Simulation summary

Y4Ti3SnO14 in R-3m, +4.5% shear strain between [1-100] and [11-20] by rev-vdW-DF2 → calculated band gap 2.91 eV
B2PN, 2D slab, +1.6% uniaxial strain along a shortest lattice vector by PBEsol → electron affinity 3.28 eV